First-principles data

Crystal & System & Functional & Remark & Result \\
\hline
ZrO$_2$:Ga (Pca2₁, 6.25% cation-site substitution, 1.56% of O sites vacant for charge balance) & single-domain (001) epitaxial film at +1% in-plane biaxial strain, single Zr$_{30}$Ga$_2$O$_{63}$ SQS, 1 ∥ long axis, 3 ∥ polarization defined relative to the fluorite phase & r²SCAN & not checked against measurements & stress-form piezoelectric constant (e33) -1.41 C/m2; stress-form piezoelectric constant (e31) -2.07 C/m2; stress-form piezoelectric constant (e32) -1.89 C/m2; stress-form piezoelectric constant (e15) -0.37 C/m2; stress-form piezoelectric constant (e24) 0.92 C/m2 \\
HfO$_2$:Zn (Pca2₁, 9.38% cation-site substitution, 4.69% of O sites vacant for charge balance) & unstressed, one Hf$_{29}$Zn$_3$O$_{61}$ special quasi-random structure, single-domain, long axis labelled 1, positive 3 along the polarization relative to the fluorite parent phase & r²SCAN & not checked against measurements & stress-form piezoelectric constant (e33) -0.87 C/m2; stress-form piezoelectric constant (e31) -0.61 C/m2; stress-form piezoelectric constant (e32) -0.95 C/m2; stress-form piezoelectric constant (e15) 0.07 C/m2; stress-form piezoelectric constant (e24) 0.74 C/m2 \\
wurtzite Al$_{0.75}$Sc$_{0.25}$N with 4.17% Zn and 4.17% Si on the cation sublattice & no applied stress, one SQS realization with cell contents Al$_{32}$Sc$_{12}$Si$_2$Zn$_2$N$_{48}$, uniformly poled (one domain) & HSE06 & not checked against measurements & stress-form piezoelectric constant (e33) 2.21 C/m2; stress-form piezoelectric constant (e31) -0.69 C/m2; stress-form piezoelectric constant (e15) -0.28 C/m2; effective e$_{31}$ of a clamped film -1.83 C/m2 \\
wurtzite GaN with 16.7% Be and 16.7% Ti on the cation sublattice & no applied stress, one SQS realization with cell contents Ga$_{32}$Be$_8$Ti$_8$N$_{48}$, uniformly poled (one domain) & HSE06 & not checked against measurements & stress-form piezoelectric constant (e33) 1.14 C/m2; stress-form piezoelectric constant (e31) -0.23 C/m2; stress-form piezoelectric constant (e15) -0.08 C/m2; effective e$_{31}$ of a clamped film -0.63 C/m2 \\
ZrO$_2$:Nd (Pca2₁, 12.5% cation-site substitution, 3.12% of O sites vacant for charge balance) & unstressed, one Zr$_{28}$Nd$_4$O$_{62}$ special quasi-random structure, single-domain, long axis labelled 1, positive 3 along the polarization relative to the fluorite parent phase & r²SCAN & not checked against measurements; the polar phase is strongly distorted & stress-form piezoelectric constant (e33) -0.01 C/m2; stress-form piezoelectric constant (e31) -0.23 C/m2; stress-form piezoelectric constant (e32) -0.63 C/m2; stress-form piezoelectric constant (e15) 0.16 C/m2; stress-form piezoelectric constant (e24) 0.85 C/m2 \\
B-substituted wurtzite Al$_{0.75}$Sc$_{0.25}$N (8.33% cation-site substitution) & single-domain (0001) epitaxial film, +1% biaxial strain, alloy modeled by one Al$_{32}$Sc$_{12}$B$_4$N$_{48}$ SQS & r²SCAN+rVV10 & not checked against measurements & stress-form piezoelectric constant (e33) 2.55 C/m2; stress-form piezoelectric constant (e31) -0.56 C/m2; stress-form piezoelectric constant (e15) -0.18 C/m2; effective e$_{31}$ of a clamped film -1.96 C/m2 \\
Hf$_{0.5}$Zr$_{0.5}$O$_2$:Ca (Pca2₁, 6.25% cation-site substitution, 3.12% of O sites vacant for charge balance) & single-domain (111) epitaxial film at +2% in-plane biaxial strain, single Hf$_{15}$Zr$_{15}$Ca$_2$O$_{62}$ SQS, 1 ∥ long axis, 3 ∥ polarization defined relative to the fluorite phase & LDA & not checked against measurements & stress-form piezoelectric constant (e33) -0.78 C/m2; stress-form piezoelectric constant (e31) -0.68 C/m2; stress-form piezoelectric constant (e32) -1.37 C/m2; stress-form piezoelectric constant (e15) 0.01 C/m2; stress-form piezoelectric constant (e24) 0.87 C/m2 \\
ZrO$_2$:Zn (Pca2₁, 6.25% cation-site substitution, 3.12% of O sites vacant for charge balance) & unstressed, one Zr$_{30}$Zn$_2$O$_{62}$ special quasi-random structure, single-domain, long axis labelled 1, positive 3 along the polarization relative to the fluorite parent phase & PBEsol & not checked against measurements & stress-form piezoelectric constant (e33) -1.02 C/m2; stress-form piezoelectric constant (e31) -0.82 C/m2; stress-form piezoelectric constant (e32) -1.39 C/m2; stress-form piezoelectric constant (e15) -0.03 C/m2; stress-form piezoelectric constant (e24) 0.85 C/m2 \\
B-substituted wurtzite Al$_{0.67}$Sc$_{0.33}$N (8.33% cation-site substitution) & single-domain (0001) epitaxial film, -3% biaxial strain, alloy modeled by one Al$_{28}$Sc$_{16}$B$_4$N$_{48}$ SQS & PBEsol & not checked against measurements & stress-form piezoelectric constant (e33) 1.53 C/m2; stress-form piezoelectric constant (e31) -0.72 C/m2; stress-form piezoelectric constant (e15) -0.45 C/m2; effective e$_{31}$ of a clamped film -1.55 C/m2 \\
Hf$_{0.5}$Zr$_{0.5}$O$_2$:Co (Pca2₁, 3.12% cation-site substitution, 1.56% of O sites vacant for charge balance) & unstressed, one Zr$_{16}$Hf$_{15}$CoO$_{63}$ special quasi-random structure, single-domain, long axis labelled 1, positive 3 along the polarization relative to the fluorite parent phase & r²SCAN & not checked against measurements & stress-form piezoelectric constant (e33) -1.24 C/m2; stress-form piezoelectric constant (e31) -1.73 C/m2; stress-form piezoelectric constant (e32) -1.65 C/m2; stress-form piezoelectric constant (e15) -0.28 C/m2; stress-form piezoelectric constant (e24) 0.65 C/m2 \\
ZrO$_2$:Sr (Pca2₁, 3.12% cation-site substitution, 1.56% of O sites vacant for charge balance) & single-domain (001) epitaxial film at -1% in-plane biaxial strain, single Zr$_{31}$SrO$_{63}$ SQS, 1 ∥ long axis, 3 ∥ polarization defined relative to the fluorite phase & r²SCAN+rVV10 & not checked against measurements & stress-form piezoelectric constant (e33) -1.33 C/m2; stress-form piezoelectric constant (e31) -1.07 C/m2; stress-form piezoelectric constant (e32) -2.00 C/m2; stress-form piezoelectric constant (e15) -0.14 C/m2; stress-form piezoelectric constant (e24) 0.70 C/m2 \\
Ca-doped wurtzite GaN with 12.5% cation substitution and compensating N vacancies on 4.17% of N sites & no applied stress, one SQS realization with cell contents Ga$_{42}$Ca$_6$N$_{46}$, uniformly poled (one domain) & r²SCAN & not checked against measurements; the gap is narrow, which makes responses unsure & stress-form piezoelectric constant (e33) 1.37 C/m2; stress-form piezoelectric constant (e31) -0.68 C/m2; stress-form piezoelectric constant (e15) -0.35 C/m2; effective e$_{31}$ of a clamped film -1.14 C/m2 \\
orthorhombic (oIII, Pca2_1) ZrO$_2$ with 1.56% of its oxygen sites left vacant without charge compensation & (001) thin film biaxially strained by 0%, Zr$_{32}$O$_{63}$ simulation cell, single-domain state, x_1 along the long axis, x_3 along P measured from fluorite & PBEsol & not checked against measurements & stress-form piezoelectric constant (e33) -1.74 C/m2; stress-form piezoelectric constant (e31) -1.46 C/m2; stress-form piezoelectric constant (e32) -1.77 C/m2; stress-form piezoelectric constant (e15) -0.24 C/m2; stress-form piezoelectric constant (e24) 0.77 C/m2 \\
wurtzite GaN with Sc on 25% of the cation sites, with the dopants confined to every second basal plane & stress-free, Ga36Sc12N48 cell, single domain & PBEsol & not checked against measurements & stress-form piezoelectric constant (e33) 1.15 C/m2; stress-form piezoelectric constant (e31) -0.42 C/m2; stress-form piezoelectric constant (e15) -0.30 C/m2; effective e$_{31}$ of a clamped film -0.88 C/m2 \\
Hf$_{0.5}$Zr$_{0.5}$O$_2$:Ho (Pca2₁, 6.25% cation-site substitution, 1.56% of O sites vacant for charge balance) & unstressed, one Hf$_{15}$Zr$_{15}$Ho$_2$O$_{63}$ special quasi-random structure, single-domain, long axis labelled 1, positive 3 along the polarization relative to the fluorite parent phase & r²SCAN+rVV10 & not checked against measurements & stress-form piezoelectric constant (e33) -1.43 C/m2; stress-form piezoelectric constant (e31) -1.29 C/m2; stress-form piezoelectric constant (e32) -1.58 C/m2; stress-form piezoelectric constant (e15) -0.18 C/m2; stress-form piezoelectric constant (e24) 0.65 C/m2 \\
Be-substituted wurtzite ZnO (25% cation-site substitution) & single-domain (0001) epitaxial film, -2% biaxial strain, alloy modeled by one Zn$_{36}$Be$_{12}$O$_{48}$ SQS & r²SCAN+rVV10 & not checked against measurements; linear only in small strains & stress-form piezoelectric constant (e33) 0.60 C/m2; stress-form piezoelectric constant (e31) -0.81 C/m2; stress-form piezoelectric constant (e15) -0.56 C/m2; effective e$_{31}$ of a clamped film -1.08 C/m2 \\
HfO$_2$:Gd (Pca2₁, 6.25% cation-site substitution, 1.56% of O sites vacant for charge balance) & single-domain (001) epitaxial film at +2% in-plane biaxial strain, single Hf$_{30}$Gd$_2$O$_{63}$ SQS, 1 ∥ long axis, 3 ∥ polarization defined relative to the fluorite phase & r²SCAN & not checked against measurements & stress-form piezoelectric constant (e33) -2.12 C/m2; stress-form piezoelectric constant (e31) -3.60 C/m2; stress-form piezoelectric constant (e32) -2.01 C/m2; stress-form piezoelectric constant (e15) -0.72 C/m2; stress-form piezoelectric constant (e24) 0.32 C/m2 \\
polar orthorhombic (Pca21) HfO2 with Er on 6.25% of the cation sites and compensating vacancies on 1.56% of the O sites & (111) film at +2% biaxial strain, one quasi-random Hf30Er2O63 cell, single domain, axis 1 the long one and 3 along the polarization as counted from fluorite & PBEsol & not checked against measurements & stress-form piezoelectric constant (e33) -1.28 C/m2; stress-form piezoelectric constant (e31) -2.28 C/m2; stress-form piezoelectric constant (e32) -1.64 C/m2; stress-form piezoelectric constant (e15) -0.37 C/m2; stress-form piezoelectric constant (e24) 0.67 C/m2 \\
polar orthorhombic (space group No. 29) HfO$_2$ with Zr on 50% of cation sites, the dopants arranged to fill adjacent cation planes normal to c in turn & fully relaxed (zero stress), Hf$_{16}$Zr$_{16}$O$_{64}$ supercell, single ferroelectric domain, Voigt axes 1 ∥ long lattice vector and 3 ∥ P counted from fluorite & PBEsol & not checked against measurements & stress-form piezoelectric constant (e33) -1.44 C/m2; stress-form piezoelectric constant (e31) -1.54 C/m2; stress-form piezoelectric constant (e32) -1.58 C/m2; stress-form piezoelectric constant (e15) -0.24 C/m2; stress-form piezoelectric constant (e24) 0.74 C/m2 \\
wurtzite AlN with 16.7% Ca and 16.7% Si on the cation sublattice & single-domain (0001) epitaxial film, +1% biaxial strain, alloy modeled by one Al$_{32}$Ca$_8$Si$_8$N$_{48}$ SQS & LDA & not checked against measurements & stress-form piezoelectric constant (e33) 1.52 C/m2; stress-form piezoelectric constant (e31) -0.55 C/m2; stress-form piezoelectric constant (e15) -0.33 C/m2; effective e$_{31}$ of a clamped film -1.14 C/m2 \\
Si-alloyed polar Pca2₁ HfO$_2$ with Si on 6.25% of cation sites & single-domain (001) epitaxial film at 0% in-plane biaxial strain, single Hf$_{30}$Si$_2$O$_{64}$ SQS, 1 ∥ long axis, 3 ∥ polarization defined relative to the fluorite phase & PBEsol & not checked against measurements & stress-form piezoelectric constant (e33) -1.80 C/m2; stress-form piezoelectric constant (e31) -2.40 C/m2; stress-form piezoelectric constant (e32) -1.54 C/m2; stress-form piezoelectric constant (e15) -0.55 C/m2; stress-form piezoelectric constant (e24) 0.88 C/m2 \\
Pca2₁ ZrO$_2$ with Lu on 6.25% and Nb on 6.25% of the cation sites & unstressed, one Zr$_{28}$Lu$_2$Nb$_2$O$_{64}$ special quasi-random structure, single-domain, long axis labelled 1, positive 3 along the polarization relative to the fluorite parent phase & r²SCAN+rVV10 & not checked against measurements & stress-form piezoelectric constant (e33) -1.67 C/m2; stress-form piezoelectric constant (e31) -1.85 C/m2; stress-form piezoelectric constant (e32) -1.93 C/m2; stress-form piezoelectric constant (e15) -0.27 C/m2; stress-form piezoelectric constant (e24) 0.78 C/m2 \\
wurtzite Al0.75Sc0.25N with As on 8.33% of the anion sites & stress-free, one quasi-random Al36Sc12N44As4 cell, single domain & r²SCAN & not checked against measurements & stress-form piezoelectric constant (e33) 2.14 C/m2; stress-form piezoelectric constant (e31) -0.56 C/m2; stress-form piezoelectric constant (e15) -0.20 C/m2; effective e$_{31}$ of a clamped film -1.49 C/m2 \\
wurtzite AlN with B on 4.17% of the cation sites & (0001) film at +2% biaxial strain, one quasi-random Al46B2N48 cell, single domain & r²SCAN & not checked against measurements & stress-form piezoelectric constant (e33) 1.84 C/m2; stress-form piezoelectric constant (e31) -0.43 C/m2; stress-form piezoelectric constant (e15) -0.09 C/m2; effective e$_{31}$ of a clamped film -1.02 C/m2 \\